Simulation summary

We ran rigid-ion Morse (force field) on the orthorhombic ordered Ge$_{0.5}$Sn$_{0.5}$O$_2$ (100) surface in Cmmm (d$_{slab}$ = 9.8 Å) and found that its surface energy is 2.15 J/m².
When the (100) surface of TaVO4 in Cmmm (9.8 Å film) is calculated with vdW-DF, the work function is 4.15 eV.
We ran r2SCAN on Sc2InGaN4 in Pmm2 and found that its lattice constant a is 3.184 Å, its lattice constant b is 4.528 Å, its lattice constant c is 6.281 Å, its density is 6.060 g/cm³, its mean distance to the nearest neighbour is 2.204 Å and its mean distance from Ga to its 6 nearest neighbours is 2.217 Å.
When CoNiTi2O6 in R3 is calculated with PBEsol+U (remark: not the ground state; doubtful: it includes the strain energy of another functional's geometry), the energy of mixing from CoTiO3 and NiTiO3 in the R-3 structure is -2.333 meV/atom.
When the orthorhombic TiCoNi$_2$Al$_2$ (010) surface in Amm2 (d$_{slab}$ = 6.2 Å) is calculated with LDA (remark: doubtful: it includes the strain energy of another functional's geometry), the surface energy is 2.22 J/m².
We ran PBE on the monoclinic NiFe (100) surface in C2/m (d$_{slab}$ = 12.3 Å) and found that its net magnetic moment is 1.66 μB per atom.
We ran PBEsol on trigonal EuGeN$_2$ in P3m1 and found that its net magnetic moment is 1.68 μB per atom.
We ran r2SCAN on the neutral V$_{\mathrm{Si}}$ defect (site 2 of 5) in 15R-silicon carbide (Si-rich case, periodic cell with 70 atoms) and found that its formation energy is 8.05 eV.